{"compound": "Zn3Pd3Sc4Mg2", "space_group": "Imm2", "method": "DFT (PBEsol)", "formation energy [eV/atom]": -0.58}
{"compound": "AgCo2Y", "space_group": "P4/mmm", "system": "on the lattice of ScCo2Ag", "method": "hybrid DFT (HSE06)", "computed band-gap energy [eV]": 0.00}
{"compound": "Sr3BaSbBr5", "space_group": "Imm2", "system": "-0.8% biaxial strain in the (010) plane", "method": "DFT (PBEsol)", "remark": "doubtful", "⟨ε_∞⟩": 4.459, "direction-averaged n(0)": 2.112}
{"compound": "δ-SnAu", "method": "DFT (LDA)", "DOS within ~0.2 eV of E_F [states/eV per atom]": 0.328, "average electron speed at the Fermi level [10⁵ m/s]": 11.43}
{"compound": "Ga3CuSb2Te2", "space_group": "P-4m2", "method": "PET-MAD-S 1.6 (machine-learned potential)", "C44 [GPa]": 36.25, "Voigt-Reuss-Hill Poisson ratio ν_VRH": 0.272, "polycrystalline longitudinal elastic wave velocity v_l [km s⁻¹]": 3.865, "transverse acoustic velocity v_T in polycrystalline form [km s⁻¹]": 2.162, "Debye characteristic temperature from elastic data [K]": 235.3}
{"compound": "Ba2SbO6", "space_group": "Fm-3m", "method": "TM", "remark": "doubtful: a missing or small moment may come from starting with too little spin, or none", "DOS within ~0.2 eV of E_F [states/eV per atom]": 1.450}
{"compound": "CuAuS", "space_group": "Cmcm", "system": "on the lattice of AgCuS", "method": "DFT (r2SCAN)", "remark": "without LO-TO splitting", "maximum zone-center phonon frequency (no LO-TO splitting) [1/cm]": 344}
{"compound": "BiY6O12", "space_group": "R-3", "method": "DFT (r2SCAN)", "lowest optical-branch frequency at the BZ center (negative for an imaginary mode) [1/cm]": 126.3}
{"compound": "TiSi3C4", "space_group": "P3m1", "method": "GFN1-xTB (tight binding)", "remark": "without LO-TO splitting", "maximum zone-center phonon frequency (no LO-TO splitting) [1/cm]": 790}
{"compound": "Hg3MgSeSTe2", "space_group": "Pm", "method": "DFT (PBEsol)", "arithmetic mean of the Voigt and Reuss shear moduli [GPa]": 12.69, "VRH Young's modulus [GPa]": 34.82, "Voigt-Reuss-Hill Poisson ratio ν_VRH": 0.372, "polycrystalline longitudinal elastic wave velocity v_l [km s⁻¹]": 3.019, "transverse acoustic velocity v_T in polycrystalline form [km s⁻¹]": 1.363, "Debye characteristic temperature from elastic data [K]": 147.0}
{"compound": "In5SnSb3Te", "space_group": "P1", "system": "-3.6% uniaxial strain along [010]", "method": "DFT (r2SCAN)", "unit-cell parameter a [angstrom]": 6.643, "b lattice parameter [angstrom]": 7.772, "lattice constant c [angstrom]": 8.147, "density [g/cc]": 5.590, "mean nearest-neighbour distance [angstrom]": 2.804, "distance from antimony to the closest atom in its first coordination shell [angstrom]": 2.805}
{"compound": "Pd5LaP", "space_group": "P4/mmm", "method": "hybrid DFT (HSE06)", "remark": "without LO-TO splitting", "maximum zone-center phonon frequency (no LO-TO splitting) [1/cm]": 281}
{"compound": "LaTaO4", "space_group": "I41/a", "method": "hybrid DFT (HSE06)", "formation energy [eV/atom]": -3.39}
{"compound": "HfTaSi", "space_group": "Ima2", "method": "DFT (r2SCAN)", "density [g/cc]": 12.52, "mean nearest-neighbour distance [angstrom]": 2.651, "unit-cell parameter a [angstrom]": 5.129, "b lattice parameter [angstrom]": 6.336, "lattice constant c [angstrom]": 6.325, "mean distance between the tantalum site and the 15 closest atoms [angstrom]": 3.083}
{"compound": "AuCs4HCl2", "space_group": "P2/m", "method": "LAK", "remark": "doubtful: it includes the strain energy of another functional's geometry", "formation energy [eV/atom]": -1.37}
{"compound": "InNa2SbI3Br3", "space_group": "P1", "method": "DFT (PBEsol)", "polycrystalline longitudinal elastic wave velocity v_l [km s⁻¹]": 2.205, "transverse acoustic velocity v_T in polycrystalline form [km s⁻¹]": 1.037, "Debye characteristic temperature from elastic data [K]": 105.0}